Simulation summary

compound, space group, system, functional, remark, result
MoSi2 (moly disilicide), I4/mmm, "freestanding 1.13 nm (110) film, 5-atomic-layer slab, ordered Cl adsorption on the top side at a coverage of 5.6 × 10¹⁴ atoms/cm², conduction along [1-10] at 300 K", PBEsol on rescaled r2SCAN geometries, not checked against measurements, ballistic conductance per width 5.75 G₀/nm; ballistic conductance per cross-sectional area 0.394 ×10¹⁵ S/m²; ratio to the bulk's ballistic conductance per area 3.24; ratio to the bulk's conductivity (at the same constant relaxation time) 2.00; ratio to the clean film's ballistic conductance (along the same crystal direction) 0.969
amorphous oxide with a metal composition of In:Ga:Zn = 1:4:1, -, "O atom (bonded to 1 In and 2 Ga at 1.86 to 2.13 Å), quenched sample no. 8, free of defects", r²SCAN, such values missed their lab check; a learned potential made the glass, quadrupole coupling C_Q of ¹⁷O 5.80 MHz; field-gradient asymmetry η 0.48
amorphous oxide of In and Zn in the atomic ratio 1:2, -, "O atom (bonded to 1 In and 3 Zn at 1.90 to 2.11 Å), quenched sample no. 3, free of defects", HSE06 on r2SCAN geometries, "such values missed their lab check; a learned potential made the glass; the sign means little, as η is near 1", quadrupole coupling C_Q of ¹⁷O -2.73 MHz
Si (elemental silicon), -, "gold at a substitutional site complexed with vanadium in an interstitial position, charge 0, spin 1, about C3v symmetry, nucleus: V with 9 Si at 2.46 to 2.75 Å and 1 Au at 2.58 Å, part of the defect and with the most spin", HSE06, not checked against measurements, quadrupole coupling eQVzz/h of ⁵¹V -1.12 MHz; field-gradient asymmetry η 0.00